The point defect Ga_Al (next to 8 Al, 1 Nb and 3 Ti) in TiNbAl6 [C2/m] (on 1 of 18 sublattice sites) was studied in GGA-PBEsol, where its substitution energy equals 0.0 eV.